Simulation summary

platinum (Fm-3m, #225), (001) surface plane, film thickness 9.8 Å
functional: HSE06 hybrid DFT
D(E) averaged from about 0.2 eV below to about 0.2 eV above EF: 1.093 states/eV per atom

ordered Sn0.75Si0.25O2 (Immm, #71), neutral tin-site vacancy (V_Sn) (site 1 of 2), 36-atom host supercell
functional: r2SCAN meta-GGA
mean outward NN displacement Δr around the defect: 0.071 Å
maximum host-atom displacement: 0.154 Å